Simulation summary

compound  system  method  remark  result
initially bare monoclinic HfO2(-111), after adding 10.7 HF per nm²  one impact of a neutral 25 eV Ar atom, incident along the normal, aimed at a point 0.1 Å from the highest Hf atom, on a line that passes 1.08 Å from F 1.5 Å above the top and 1.79 Å from F 0.9 Å above the top, slab at 0 K  r2SCAN+rVV10 on r2SCAN geometries  not checked against measurements; a longer run might end differently; one trajectory, not a mean  lasting energy change (of the relaxed slab and whatever left it, at rest, over the untouched slab and the free projectile) 2.74 eV
CH3-terminated Si(111)  one impact of a neutral 25 eV Ar atom, incident along the normal, aimed at a point 0.1 Å from the highest Si atom, on a line that passes 0.96 Å from H 2.3 Å above the top and 0.99 Å from H 2.3 Å above the top, slab at 0 K  PBEsol on r2SCAN geometries  not checked against measurements; a longer run might end differently; one trajectory, not a mean  lasting energy change (of the relaxed slab and whatever left it, at rest, over the untouched slab and the free projectile) 5.20 eV
amorphous SiO2 with 4.1 Si-CH3 per nm²  one impact of a neutral 25 eV Xe atom, incident along the normal, on a line that passes 0.98 Å from H 1.2 Å above the top and 1.54 Å from H 1.4 Å above the top, slab at 0 K  r2SCAN+rVV10 on r2SCAN geometries  not checked against measurements; a longer run might end differently; one trajectory, not a mean; a learned potential made the glass  lasting energy change (of the relaxed slab holding the Xe and whatever left it, at rest, over the untouched slab and the free projectile) 1.40 eV
structurally rearranged amorphous Si3N4 surface bearing NH2 and NH groups  one impact of a neutral 5 eV O atom, incident along the normal, aimed at a point 0.1 Å from the highest Si atom, on a line that passes 0.60 Å from H 0.7 Å above the top and 0.66 Å from N at the top, slab at 0 K  r2SCAN+rVV10 on r2SCAN geometries  not checked against measurements; a longer run might end differently; one trajectory, not a mean; a learned potential made the glass  lasting energy change (of the relaxed slab holding the O and whatever left it, at rest, over the untouched slab and the free projectile) -2.40 eV